Calculated properties

TASK predicts that Hf2Zr3Se10 (space group C2/m) (remark: doubtful) has a mean electron effective mass of 0.56 electron masses.
rVV10 gives a 2D slab of ordered InSe0.5S0.5 (space group No. 44) (1L) a mean electron effective mass of 0.20 electron masses.
r2SCAN predicts that K3ScH4F2 (space group No. 2) has a mean electron effective mass of 1.31 electron masses.
r2SCAN+rVV10 gives CoPSe (space group No. 14) (remark: doubtful: the gap is so narrow that the bands may be inverted) a mean electron effective mass of 0.74 electron masses.